Simulation summary

* ZrIrPtZn (I-4m2), (100) face, film 10.2 angstroms in thickness: DFT (LDA) mean density of states in a window of roughly ±0.2 eV centred on EF 0.608 states/eV per atom
* YPt2Al (P6_3/mmc), (10-10) face, film 11.2 angstroms in thickness: DFT-PBEsol mean density of states in a window of roughly ±0.2 eV centred on EF 0.533 states/eV per atom
* Ni2AgSn (Ama2), (100) face, film 4.4 angstroms in thickness: r²SCAN+SOC mean density of states in a window of roughly ±0.2 eV centred on EF 0.698 states/eV per atom
* SrSc4Ni5 (P4/mmm), (110) face, film 4.5 angstroms in thickness: hybrid DFT (HSE06) mean density of states in a window of roughly ±0.2 eV centred on EF 0.545 states/eV per atom
* Y2AuAg3 (P4mm), (110) face, film 5.2 angstroms in thickness: DFT (r2SCAN) mean density of states in a window of roughly ±0.2 eV centred on EF 0.857 states/eV per atom
* Mg6In2N (Fm-3m), (111) face, film 15.3 angstroms in thickness: DFT (LDA) mean density of states in a window of roughly ±0.2 eV centred on EF 0.405 states/eV per atom
* Lu2SnCl2 (P-3m1): r²SCAN+D3(BJ) mean density of states in a window of roughly ±0.2 eV centred on EF 0.156 states/eV per atom
* Mg4Au3Ga (P4/mmm), (110) face, film 4.6 angstroms in thickness: DFT (LDA) mean density of states in a window of roughly ±0.2 eV centred on EF 0.422 states/eV per atom
* Ta2W, (110) film, about 9 Å thick ({611} on the underlying cubic axes): DFT-PBEsol mean density of states in a window of roughly ±0.2 eV centred on EF 1.007 states/eV per atom
* NbWGe4 (C2/m), (110) face, film 12.4 angstroms in thickness: WC mean density of states in a window of roughly ±0.2 eV centred on EF 0.482 states/eV per atom
* ZrPtPdIn (F-43m), (110) surface, 9.3 Å film: r²SCAN+SOC mean density of states in a window of roughly ±0.2 eV centred on EF 0.600 states/eV per atom
* Mg4Au3Cu (R-3m), (11-20) surface, 9.1 Å film: DFT-PBEsol mean density of states in a window of roughly ±0.2 eV centred on EF 0.381 states/eV per atom
* VTaC2, film with its surfaces parallel to the (100) planes, approx. thickness 13 Å, Nb instead of the outermost V: hybrid DFT (HSE06) mean density of states in a window of roughly ±0.2 eV centred on EF 0.270 states/eV per atom
* La2AuGe, film with its surfaces parallel to the (110) planes, around 10 Å in thickness, indices relative to the ordered structure's axes, outermost La exchanged for Lu: HSEsol mean density of states in a window of roughly ±0.2 eV centred on EF 0.676 states/eV per atom
* ZrIrPdAl (F-43m), (110) face, film 6.7 angstroms in thickness: r²SCAN+rVV10 mean density of states in a window of roughly ±0.2 eV centred on EF 0.537 states/eV per atom
* RhPtCu4 (P4/mmm), (101) face, film 10.5 angstroms in thickness: DFT-PBEsol mean density of states in a window of roughly ±0.2 eV centred on EF 0.786 states/eV per atom